First-principles data

DFT-HSE06 gives the hydrogen–boron complex (Hᵢ–B_Si) in α-quartz SiO₂ (in its lowest form at each charge) (remark: not checked against measurements) a lowest principal elastic dipole moment at charge 0 (positive sign: defect expands the lattice) of -3.3 eV, an intermediate eigenvalue of the elastic dipole tensor in charge state 0 (positive for lattice expansion) of -3.2 eV and a highest principal component of the elastic dipole tensor, P_max (charge state 0, positive for expansion of the host) of 3.4 eV.

optB88-vdW//r2SCAN+rVV10 predicts that the reaction MoF6 → MoF4* + F* + F* (in which further bonds part too) on pristine Mo(110) (1.12 nm² cell) (remark: not checked against measurements; other bonds change too) has a reaction energy from the separated reactants to the adsorbed products, with the surface annealed of -5.32 eV.

HSE06 on r2SCAN geometries gives interstitial molybdenum atom at a 30° Shockley partial dislocation in Si (Fd-3m, cubic) (Burgers vector 1/6⟨112⟩, line along ⟨110⟩, glide plane (111), core structure: glide set, with its core atoms paired along the line, one defect per 15.4 Å of line) (remark: the same calculation in r2SCAN missed its lab check) a defect–dislocation binding energy for q = 0, positive for attraction of 0.08 eV and a defect–dislocation binding energy for q = +1, positive for attraction of 0.18 eV.

RPBE ΔSCF on r2SCAN+rVV10 geometries predicts that a surface Co atom (bonded to 9 Co, and to Cl of the adsorbate; 0.1 Å above the adsorbate-free surface's top heavy atom; one of 3 alike) beside reacted AlMe2Cl (split into CH3Al (on Co), CH3 (on Co) and Cl (on Co)) on bare Co(0001) surface (coverage 1.19 per nm²) (remark: its lab check passed, but had no case like this; its calibration, in a metal, may not carry over; other products may be lower; about the mean of a spin-split line) has a Co 2p3/2 core-level binding energy relative to EF (calibrated against one experimental peak) of 778.10 eV.

r2SCAN+rVV10 predicts that the reaction MoCl5 → MoCl4* + Cl* at a full inhibitor layer of p-toluidine (bound by toluidine → C7H8N* + ½ H2; 2.0 per nm²) on pristine W(110) (1.48 nm² cell) (remark: the inhibitors move aside, over an unknown barrier) has a transition-state Bader charge of the reacting Mo atom of 1.44 e and a transition-state Bader charge of the reacting Cl atom of -0.65 e.

ωB97X-D3(BJ) gives the product complex of the gas-phase protolysis Cu(Me-amd) + HI → CuI + HMe-amd (singlet; HMe-amd: N,N'-dimethylacetamidine, Me-amd: N,N'-dimethylacetamidinate) a d(H–N) for the bond formed by the reaction of 1.00 Å and a H–N Mayer BO (bond made in the reaction) of 0.98.

RPBE on rescaled r2SCAN geometries predicts that interstitial P in RuAl (Pm-3m) (under 1 bar of P2, if no compound forms) (remark: not checked against measurements) has a common logarithm of the equilibrium P-to-host atom ratio in solid solution at 100 °C of -32.7, a common logarithm of the equilibrium P-to-host atom ratio in solid solution at 400 °C of -20.3 and a common logarithm of the equilibrium P-to-host atom ratio in solid solution at 800 °C of -14.6.

r2SCAN (VASP) predicts that substitutional Sn on the Ru site at the (111) intrinsic stacking fault in Ru (Fm-3m, cubic) has a net atomic charge of Sn from Bader analysis, site nearest the fault plane of 0.6 e, a distance from Sn on the site closest to the fault plane to its nearest Ru neighbor of 2.726 Å, an off-site shift Δr(Sn) at the site closest to the fault of 0.07 Å, a Bader charge of Sn far from the fault of 0.6 e, a d_min(Sn–Ru) far from the fault of 2.764 Å and a Sn off-site displacement (far from the fault plane) of 0.00 Å.

r2SCAN ΔSCF on r2SCAN+rVV10 geometries predicts that a surface Hf atom (bonded to 7 O, and to O of the adsorbate; 3.3 Å below the adsorbate-free surface's top heavy atom) beside reacted MeSO3H (split into CH3O3S (on Hf) and H (on O)) on amorphous HfO2 with 6.7 OH per nm² (coverage 0.84 per nm²) (remark: its lab check passed, but had no case like this; one small patch, and a learned potential made the glass; its calibration, in a metal, may not carry over; other products may be lower; less sure for a transition metal in a compound) has a Hf 4f7/2 core ionization energy (relative to the vacuum level of the surface with no adsorbate, calibrated using one experimental peak) of 20.94 eV.

B2GP-PLYP-D3(BJ)//ωB97X-D3(BJ) predicts that the gas-phase electron-impact dissociative ionization Nb(NH₂)₃ + e⁻ → NH₂⁺ + Nb(NH₂)₂ + 2e⁻ (remark: not checked against measurements) has a minimum energy thermochemically required for the reaction at 0 K of 15.01 eV.

DFT-r2SCAN predicts that the β-Ga₂O₃ (-311) twin boundary (remark: not checked against measurements) has a separation work with plain, relaxed crystal surfaces as the final state of 2.56 J/m^2 and a bulk W_sep on the GB planes of 3.58 J/m^2.

ωB97M-V//ωB97X-D3(BJ) predicts that the gas-phase dissociation SnH2(NMe2)2⁻ → SnH(NMe2)2⁻ + H (remark: not checked against measurements; the ion is at best metastable) has a ΔE_diss(0 K) of 0.90 eV.

ωB97X-D3(BJ) gives the transition structure for gas-phase silyl-group transfer between NbI₅ and SiH₄ to form Nb(SiH₃)I₄ and HI (singlet path) a distance between the H and I atoms of the bond being made of 1.67 Å and a Mayer bond order of the developing hydrogen–iodine bond of 0.75.

DFT-PBEsol gives Pt on Si's site in ZrSi2 (Cmcm) (the 4c Si site whose nearest neighbor is Si at 2.60 Å) (remark: not checked against measurements) a formation energy above that of the most favorable Pt site, at the Zr-rich extreme where the formation energy of a native defect falls to zero of 0.00 eV, a formation energy above that of the most favorable Pt site, at the Si-rich extreme where the formation energy of a native defect falls to zero of 0.77 eV and a relative formation energy of Pt (most stable site = 0) at chemical potentials midway between the two limits of 0.00 eV.

scalar-relativistic r2SCAN gives a free pair of neutral sodium and aluminum atoms (lowest electronic state found, spin-unrestricted) an expectation value of S² at a separation of 2.4 Å of 2.01 and an expectation value of S² at a separation of 2.6 Å of 2.01.

PBEsol ΔSCF on r2SCAN+rVV10 geometries gives a surface Ga atom (bonded to 3 O, and to N of the adsorbate; 1.8 Å below the adsorbate-free surface's top heavy atom) beside intact adsorbed SiMe3(NHSiMe3) on bare a-InGaZnO₄ (coverage 0.86 per nm²) (remark: its lab check passed, but had no case like this; one small patch, and a learned potential made the glass; a bond of the surface opens) a gallium 2p3/2 core-electron binding energy shift (ΔCEBE) from the same level in the substrate of 0.08 eV.